Calculated properties

Formula; Symmetry; Functional; Remark; Mean electron effective mass [m_e]
Sn₃PtSe₄S₄; C2/m, No. 12; WC; doubtful: the gap is so narrow that the bands may be inverted; 0.48
yttrium gallium aluminum nitride (YGaAlN₃); P2₁, No. 4; DFT-PBE; -; 0.69